Computed values

According to r2SCAN, delta′-Al₃Li in Pm3̄m (structure optimized with r2SCAN) has a Sharvin conductance per unit area through the (001) plane of 0.916 ×10¹⁵ S/m², a Sharvin conductance per unit area through the (110) plane of 0.923 ×10¹⁵ S/m² and a Sharvin conductance per unit area through the (111) plane of 0.900 ×10¹⁵ S/m².

According to RPBE//r2SCAN+rVV10, the reaction O-Hf(C5H5)(NMe2)2* + H → O-Hf(C5H5)(NMe2)* + HNMe2 (ligand's removal by a hydrogen atom; following O-H* + HfCp(NMe2)3 → O-Hf(C5H5)(NMe2)2* + HNMe2; the grafted Hf is bonded to one O of the surface) on α-cristobalite SiO₂(101) with 4.9 single Si-OH groups per nm² (1.63 nm² simulation cell) (remark: not checked against measurements; other bonds change too) has an E(separated products) − E(separated reactants) of -0.84 eV, a product-complex energy relative to the separated reactants (products adsorbed, not yet desorbed) of -0.97 eV and an energy required to desorb the gaseous product of 0.14 eV.

According to r2SCAN, Nb at the Σ5 (310)[001] symmetric tilt grain boundary in bcc Mo (one solute atom per 0.78 nm²) (remark: not checked against measurements) has an E_seg^FS (substitutional site in bulk Mo → most stable site on either fracture surface, negative = bound) of -0.23 eV.

At the r2SCAN-D4//ωB97X-D3(BJ) level, RuClBr → RuCl + Br (gas phase) (remark: not checked against measurements; includes a large, rough spin-orbit shift) shows a dissociation energy at 0 K of 3.69 eV.

At the r2SCAN+rVV10 level, a 2-atom Rh cluster on Pt(111) (lowest flat-lying form) shows a shortest Rh-Rh distance in the cluster of 2.42 angstrom, a shortest bond length to surface Pt of 2.51 angstrom, a total Bader charge of the cluster of 0.42 e, a μ_spin(cluster), Hirshfeld of 2.6 Bohr magnetons and an E_adh (vs. isolated cluster at its as-adsorbed geometry, positive if bound) of 6.77 eV.

According to rev-vdW-DF2, the reaction CCH2CHC* + O* → CCHCHC* + OH* on Ru(0001) has a C–H distance in the transition state, breaking bond of 1.41 angstrom, a H-O bond length in the transition state (forming bond) of 1.42 angstrom, a transition-state imaginary-mode wavenumber with immobile slab atoms, sign dropped of 1440 cm^-1, a total net Bader charge of the adsorbed species in the TS geometry of -1.65 e and a zero-point energy correction to the forward activation energy of -0.18 eV.

At the transition-state theory on rev-vdW-DF2//r2SCAN+rVV10 level, the reaction Hf(NEtMe)4 → Hf(NEtMe)3* + NEtMe* (Hf(NEtMe)4 = tetrakis(ethylmethylamido)hafnium) at a full inhibitor layer of butylphosphonic acid (bound by BuPO3H2 → PC4H10O3* + ½ H2; 5.4 per nm²) on clean tungsten (110) surface (10 Pa gas pressure, 1.48 nm² cell) (remark: not checked against measurements; a surface atom is drawn up, over an unknown barrier; from a constrained structure, not a true saddle; its electronic state is in doubt; the final products' energy is unknown; the inhibitors move aside, over an unknown barrier; the top may be a constrained point on the way into the layer; with estimated vibrations) shows a log10 of the net turnover frequency in s⁻¹ at 150 °C, neglecting competing reactions of -111.7, a log10 of the net turnover frequency in s⁻¹ at 250 °C, neglecting competing reactions of -91.8 and a log10 of the net turnover frequency in s⁻¹ at 350 °C, neglecting competing reactions of -78.2.

According to HSE06 on r2SCAN geometries, a Zn atom (bonded to 4 O at 1.97 to 2.01 Å) in a-InGaZnO (In:Ga:Zn = 2:1:1) (defect-free quenched configuration #5) (remark: such values missed their lab check; a learned potential made the glass) has a ⁶⁷Zn quadrupolar coupling constant C_Q of -10.1 MHz.

At the r2SCAN+rVV10 level, a free-standing (010) film of 6 cation layers cut from polar orthorhombic (Pca21) ZrO2 (polar axis c, with 3 H2O taken up on each face per 27 Å² cell) (remark: not checked against measurements) shows an average bond distance in metal layer 1 counting inward from the surface (mean of top and bottom) of 2.144 angstrom, an average bond distance in metal layer 2 counting inward from the surface (mean of top and bottom) of 2.149 angstrom and an average bond distance in metal layer 3 counting inward from the surface (mean of top and bottom) of 2.150 angstrom.

According to r2SCAN+rVV10//rev-vdW-DF2, the reaction Al(Me-amd)(CH3)2* → Al(CH3)2* + Me-amd* on Al/Ir-terminated IrAl(110) (Me-amd: N,N'-dimethylacetamidinate) (remark: this method puts whole depositions too far uphill) has a ΔEr (each adsorbed species calculated separately) of -0.22 eV.

According to harmonic transition-state theory on RPBE//rev-vdW-DF2, the reaction Ir(EtCp)(cod)* → Ir(cyclo[CCH2CH2CHCHCH2CH2CH])(EtCp)* + H* on Ir(111) precovered with 7.4 O per nm² (1.61 nm² cell, cod: 1,5-cyclooctadiene) (remark: includes a transfer of charge that depends on the cell, and is probably overstated; may be too fast, as any rise to the separated fragments isn't counted; the reactant is unbound in this method, so this means little) has a log10 k_fwd (s⁻¹) at 200 °C of -4.7, a log10 k_fwd (s⁻¹) at 300 °C of -1.6 and a log10 k_fwd (s⁻¹) at 400 °C of 0.6.

At the r2SCAN on r2SCAN+rVV10 geometries level, an O atom (in C2H3O2; bonded to C, and to Hf of the surface; one of 2 alike) of reacted acetic acid (split into C2H3O2 (on Hf) and H (on O)) on amorphous HfO2 with 6.7 F per nm² (coverage 0.84 per nm²) (remark: one small patch, and a learned potential made the glass; the surface is metastable, as it has a lower form; other products may be lower) shows a ground-state Bader charge of O of -1.26 e, a QTAIM charge of O in the presence of the core hole, including the hole's charge of -0.73 e, an adsorbate Bader electron gain in the core-hole state (overstates charge transfer) of 0.19 and a spread of initial-state O 1s binding-energy shifts over like sites (maximum minus minimum) of 0.06 eV.

At the LDA level, Sc-Nb co-doped Pbcn Hf₀.₅Zr₀.₅O₂ (12.5 cat.% Sc, 12.5 cat.% Nb) (fully relaxed Hf₁₂Zr₁₂Sc₄Nb₄O₆₄ supercell, one special quasi-random structure) (remark: not checked against measurements) shows an energy relative to the polar o-phase (Pca2_1) of 115.7 meV per formula unit.

At the DD-r2SCAN level, a Pd dopant on a Si site (PdSi) in beta-trisilicon tetranitride (total magnetization (μB): 1 for q = +1, 2 for q = 0) (remark: the spin is unsure; such values missed their lab check) shows an E_rel (q = +1, from the q = 0 geometry) of 0.55 eV, a Huang-Rhys parameter for charge state +1, from the relaxed geometry of charge state 0 of 11, an effective phonon frequency ħΩ for charge state +1 in the +1/0 configuration coordinate diagram of 36 meV, an E_rel (q = 0, from the q = +1 geometry) of 0.60 eV, a Huang-Rhys parameter for charge state 0, from the relaxed geometry of charge state +1 of 12 and an effective phonon frequency ħΩ for charge state 0 in the +1/0 configuration coordinate diagram of 38 meV.

At the LAK on r2SCAN geometries level, an O atom (bonded to 1 In, 1 Ga and 1 Zn; to 2 In, 1 Ga and 1 Zn without the defect; 3.84 Å from the defect) at interstitial H (charge +1; as a hydroxyl; nearest metals Ga at 2.4 Å, In at 2.7 Å, Ga at 2.8 Å, Zn at 2.9 Å and Ga at 2.9 Å) in reduced-density amorphous InGaZnO₄ (ρ = 5.53 g cm⁻³) (remark: such values missed their lab check; a learned potential made the glass) shows an electric quadrupole coupling constant C_Q of the O-17 nucleus of 3.49 MHz.

According to DD-RSH-CAM, a substitutional I dopant (ISi) in elemental silicon (Si) has a highest stable charge state of 2 e and a lower end of the stable charge-state range of 0.00 e.

According to r2SCAN, the P63mc phase of ZnO incorporating 1.2×10²¹ Lu atoms per cm³ in place of 2.78% of its Zn atoms (regularly spaced neutral dopants, constrained to the pristine r2SCAN cell, no SO coupling) (remark: not checked against measurements) has a band velocity at the Fermi surface normalized to the undoped band's (corrected for the dopant array's band folding) of 1, a spectral weight of the band crossing EF after unfolding of 99 %, a fraction of the band's weight on lutetium at the Fermi surface of 1.4 % and a replaced-atom character of the undoped band at the Fermi surface of 1.2 %.

At the ωB97M-V//ωB97X-D3(BJ) level, the gas-phase dissociative ionization e⁻ + MoCpCl(CO) → MoCp(CO) + Cl⁺ + 2 e⁻ (remark: not checked against measurements; a ground state's spin is unsure) shows a thermodynamic threshold energy at 0 K of 17.52 eV.

At the ωB97X-D3(BJ) level, gaseous SnH2Me2⁻ (doublet, anion of: dihydridodimethyltin) (remark: the ion is at best metastable) shows a shortest center-to-ligand Sn-H distance of 1.766 angstrom, a longest Sn(center)–H(ligand) distance of 1.886 angstrom, a shortest center-to-ligand Sn-C distance of 2.200 angstrom, a longest Sn(center)–C(ligand) distance of 2.306 angstrom, a θ(C–Sn–C) of 93 ° and a smallest C–Sn–H valence angle of 94 °.

According to HISS + transition-state theory with a kT/h prefactor, a Si dangling bond (backed by two Si and one Ge) near the interface of nitrided SiO2 on Si0.75Ge0.25(110) strained to Si (0.6 Å into the Si0.75Ge0.25 from interface 1, total charge 0, reaction: Si• + H2 → Si-H + H) (remark: one path at one site in one model; the released atom ends up bonded, not free; an end point may not be fully relaxed; more than one step, with one saddle converged; the same calculation in HSE06 missed its lab check) has a log₁₀ of the forward reaction rate (s⁻¹) including zero-point energy at 125 °C of 1.8 and a log₁₀ of the forward reaction rate (s⁻¹) including zero-point energy at 400 °C of 6.6.

According to PBE0-D3(BJ), the gas-phase reaction Y(NEtMe)3 + NH3 → Y(NH2)(NEtMe)2 + HNEtMe (remark: not checked against measurements) has a reaction enthalpy ΔHr at T = 298 K of 0.8 kJ mol⁻¹ and a reaction entropy at 298 K and 1 bar of 41 J/(mol K).

According to B2GP-PLYP-D3(BJ)//ωB97X-D3(BJ), WOF₂ → WOF + F (gas phase) (remark: not checked against measurements) has a dissociation energy at 0 K of 6.20 eV.

According to binary-encounter-Bethe (BEB) theory on Hartree-Fock orbitals with an ωB97M-V threshold, gaseous HfCl(NMe2) (name: chloro(dimethylamido)hafnium) (remark: not checked against measurements; Hartree-Fock's electronic state may differ from DFT's; the spin-orbit correction may lower a closed shell slightly too much) has a 8 eV total electron ionisation (EI) cross-section of 0.495 Å², a 10 eV total electron ionisation (EI) cross-section of 1.39 Å², a 12 eV total electron ionisation (EI) cross-section of 2.33 Å², a 15 eV total electron ionisation (EI) cross-section of 4.16 Å², a 20 eV total electron ionisation (EI) cross-section of 7.54 Å² and a 30 eV total electron ionisation (EI) cross-section of 12.0 Å².

At the PBE0-D3(BJ)/SMD//B3LYP-D4 with 12 explicit outer waters level, the aqueous equilibrium [Co(NH3)3(H2O)3]²⁺ + NH3 ⇌ [Co(NH3)4(H2O)2]²⁺ + H2O (remark: the same calculation in ωB97M-V/SMD missed its lab check; the method's mean absolute error on like measurements is 2.2 log units) shows a base-10 logarithm of the binding constant K at 25 °C of 2.7.

According to optB88-vdW//rev-vdW-DF2, the reaction Co(CO)4(g) → Co(s) + 2 C(s) + 2 CO2(g) (remark: this method missed its lab check, putting depositions too far uphill) has an electronic energy of reaction of -2.55 eV, a Gibbs free energy of reaction at 200 °C and 1 bar partial pressure of each gas of -2.62 eV, a Gibbs free energy of reaction at 300 °C and 1 bar partial pressure of each gas of -2.65 eV and a Gibbs free energy of reaction at 400 °C and 1 bar partial pressure of each gas of -2.67 eV.

According to ωB97M-V//ωB97X-D3(BJ), gaseous NiO (name: nickel monoxide) (remark: a ground state's spin is unsure) has a Ni-centred 4s character of the orbital holding the additional electron in the structurally relaxed anion of 59 %, an O-centred 2p character of the orbital holding the additional electron in the structurally relaxed anion of 9 %, a Ni-centred 3d character of the orbital holding the additional electron in the structurally relaxed anion of 4 %, a contribution from outside the free atoms' occupied shells to the extra electron's orbital in the optimised anion of 25 % and a r.m.s. radius of the attached electron's orbital in the geometry-optimised anion of 2.0 angstrom.

At the r2SCAN level, an O atom (bonded to 4 In; 3.07 Å from the defect) at an O vacancy holding one H (charge -1; as H on metal; the missing O was bonded to 3 In; nearest metals In at 1.4 Å, In at 1.9 Å, In at 2.3 Å, In at 3.1 Å and In at 3.8 Å) in In₂O₃ (amorphous) (remark: such values missed their lab check; a learned potential made the glass; metals trap two of the electrons, and in HSE06 such forms are almost never as stable as charge +1) shows an electric quadrupole coupling constant C_Q of the O-17 nucleus of 2.88 MHz and an electric-field-gradient (EFG) asymmetry η of 0.05.

According to PBE0-D3(BJ), the gas-phase reaction Os(PF3)5 → Os(PF3)4 + PF3 (remark: this method missed its lab check) has a bond dissociation enthalpy (BDE) at 298 K of 221.3 kJ mol⁻¹ and a reaction entropy at 298 K and 1 bar of 184 J/(mol K).

At the HSE06 on r2SCAN+rVV10 geometries level, a rutile cell of 8 TiO₂ formula units with 2 Ti replaced with Sr and 2 O atoms removed (most stable of the configurations tested, unstressed, P1 space group) (remark: not checked against measurements; the rutile cell is probably only metastable; the rutile cell is partly reconstructed; functionals give different forms of the rutile cell) shows a computed band gap of 4.72 eV.

At the ωB97M(2)//PBE0-D3(BJ) level, the gas-phase reaction Ir(thd)(CO)2 → Ir(thd)(CO) + CO (thd: 2,2,6,6-tetramethyl-3,5-heptanedionato) (remark: not checked against measurements) shows a bond dissociation enthalpy (BDE) at 298 K of 292.6 kJ mol⁻¹.

At the ωB97M-V//PBE0-D3(BJ) level, the gas-phase reaction AlMe2(NCO) → AlMe2 + NCO (remark: not checked against measurements) shows a bond dissociation enthalpy (BDE) at 298 K of 535.4 kJ mol⁻¹, a G(products) − G(reactants) at 298 K and 1 bar of 489 kJ mol⁻¹, a G(products) − G(reactants) at 500 K and 1 bar of 455 kJ mol⁻¹ and a G(products) − G(reactants) at 700 K and 1 bar of 421 kJ mol⁻¹.

At the ωB97M-V/SMD//B3LYP-D4 level, the aqueous reaction H2O + GeH(OH)2(SiH3) → GeH(OH)3 + SiH4 (undissociated molecules at 1 mol/L in pure water, no explicit solvent) (remark: checked against only a few measurements) shows a G(products) − G(reactants) at 25 °C of -41.2 kJ mol⁻¹ and a reaction energy (electronic, no ZPE or thermal corrections) of -25.4 kJ mol⁻¹.